{"formula": "ordered W0.5Mo0.5S2", "case": "sheet, +1% biaxial strain in its plane", "xc": "HSE06 hybrid DFT", "conduction band minimum below the vacuum level [eV]": 4.0}
{"formula": "PtO2", "case": "sheet, -0.8% biaxial strain in its plane", "xc": "HSE06@PBE", "conduction band minimum below the vacuum level [eV]": 4.7}
{"formula": "InScSe2Te", "case": "sheet, on the lattice of ScAsSe2Te", "xc": "GGA-PBE", "remark": "doubtful", "conduction band minimum below the vacuum level [eV]": 5.3}
{"formula": "In8Te2Se5S", "case": "sheet", "xc": "PBE+D3(BJ)", "conduction band minimum below the vacuum level [eV]": 4.3}
{"formula": "GaSe (gallium monoselenide)", "case": "sheet, -0.8% biaxial strain in its plane", "xc": "GGA-PBEsol", "conduction band minimum below the vacuum level [eV]": 3.6}
{"formula": "BiTeCl", "case": "sheet, +0.8% uniaxial strain along a shortest lattice vector", "xc": "PBE+D3", "remark": "doubtful", "conduction band minimum below the vacuum level [eV]": 4.2}
{"formula": "NiI2 (nickelous iodide)", "case": "sheet", "xc": "GGA-PBE", "conduction band minimum below the vacuum level [eV]": 4.9}
{"formula": "WSeTe", "case": "sheet, on the lattice of ZrSeTe", "xc": "DFT-LDA", "remark": "doubtful", "conduction band minimum below the vacuum level [eV]": 5.2}
{"formula": "ZrSe2 (zirconium(IV) selenide)", "case": "sheet, +1.2% uniaxial strain along a shortest lattice vector", "xc": "GGA-PBEsol", "conduction band minimum below the vacuum level [eV]": 5.2}
{"formula": "Bi2As2SeTe2S3", "case": "sheet", "xc": "PBE0@PBE", "remark": "doubtful", "conduction band minimum below the vacuum level [eV]": 4.5}
{"formula": "SnBiSbSe4", "case": "sheet", "xc": "r2SCAN meta-GGA", "remark": "doubtful", "conduction band minimum below the vacuum level [eV]": 4.9}
{"formula": "GeO (germanous oxide)", "case": "sheet", "xc": "PW91", "conduction band minimum below the vacuum level [eV]": 3.0}
{"formula": "Sb2OS2 (antimony oxysulfide)", "case": "sheet, +2.4% uniaxial strain in its plane, at right angles to a shortest lattice vector", "xc": "GGA-PBEsol", "conduction band minimum below the vacuum level [eV]": 3.5}
{"formula": "W3S4Se2", "case": "sheet, +3% biaxial strain in its plane", "xc": "HSE06 hybrid DFT", "remark": "doubtful", "conduction band minimum below the vacuum level [eV]": 3.8}
{"formula": "HgPSe2S", "case": "sheet", "xc": "GGA-PBE", "conduction band minimum below the vacuum level [eV]": 4.3}
{"formula": "AuHO2", "case": "sheet, -0.75% uniaxial strain along a shortest lattice vector", "xc": "GGA-PBEsol", "remark": "doubtful", "conduction band minimum below the vacuum level [eV]": 5.1}
{"formula": "BN (boron nitride)", "case": "sheet", "xc": "GGA-PBE", "conduction band minimum below the vacuum level [eV]": 1.1}
{"formula": "InSe (indium(II) selenide)", "case": "sheet", "xc": "HSE06@PBE", "conduction band minimum below the vacuum level [eV]": 4.0}
{"formula": "BiSBr (bismuth thiobromide)", "case": "sheet", "xc": "GGA-PBEsol", "conduction band minimum below the vacuum level [eV]": 5.1}
{"formula": "BiGe2SbS5", "case": "sheet, +1.5% biaxial strain in its plane", "xc": "GGA-PBE", "remark": "doubtful", "conduction band minimum below the vacuum level [eV]": 5.2}
{"formula": "SnSiS2Se2", "case": "sheet", "xc": "HSE06@PBE", "remark": "doubtful", "conduction band minimum below the vacuum level [eV]": 5.3}
{"formula": "ordered W0.5Mo0.5O2", "case": "sheet", "xc": "GGA-PBE", "conduction band minimum below the vacuum level [eV]": 5.4}
{"formula": "SnCdS2 (tin cadmium sulfide)", "case": "sheet", "xc": "rSCAN", "remark": "doubtful", "conduction band minimum below the vacuum level [eV]": 4.0}
{"formula": "GaCl3 (gallium chloride)", "case": "sheet, on the lattice of ScCl3", "xc": "HSE06 hybrid DFT", "conduction band minimum below the vacuum level [eV]": 4.0}